Calculated properties

## sodium pentazolate (space group C2/c, no. 15)
r2SCAN+rVV10 results
density: 1.75 g/cm³
energy above competing phases: 145 meV/atom
cohesive energy: 4.17 eV/atom